Computed values

[PBEsol ΔSCF on r²SCAN geometries] c-Si, Cl in an interstitial position paired with substitutional Te, charge +1, atom: Cl with 1 Si at 2.07 Å and 1 Te at 2.73 Å, part of the defect (remark: such values missed their lab check, which had only other elements; one k-point can split like atoms by about 0.3 eV): Cl 2p core-level binding energy shift relative to interstitial Cl in charge state +1 = -1.08 eV
[transition-state theory on r²SCAN+rVV10] a-Hf2Si2O5N2, reaction Si-O + H2O → Si-OH + H-O of one molecule with one Si-O bond, at one 1.7 Å bond picked as typical, with the attacked Si bonded to 3 O and 1 N, and the leaving O to 2 Si and 1 Hf at angles of 121° and 127° to the bond (remark: not checked against measurements; a learned potential made the glass; other bonds change too; may be several orders of magnitude too high; the search is unsure in glasses with a metal; no tunnelling or back reaction): base-10 logarithm of the per-bond reaction rate in s⁻¹ under equilibrium with the gas phase (p = 1 bar, T = 25 °C) = -30.6
[rev-vdW-DF2] the reaction Al(CH3CH(CH2)CH3)2F* → Al(CH3CH(CH2)CH3)F* + CH3CH(CH2)CH3* on Al-terminated Al3Ta(110) (remark: this method puts whole depositions too far uphill): reaction energy with each species adsorbed separately = 0.24 eV
[r2SCAN meta-GGA] low-density amorphous InGaZnO4 (5.24 g/cm³), O atom (bonded to 1 In and 2 Zn at 1.90 to 2.01 Å), defect-free, quenched sample 6 (remark: such values missed their lab check; a learned potential made the glass): ¹⁷O quadrupole coupling constant (C_Q) = 5.76 MHz, quadrupolar asymmetry parameter ηQ = 0.65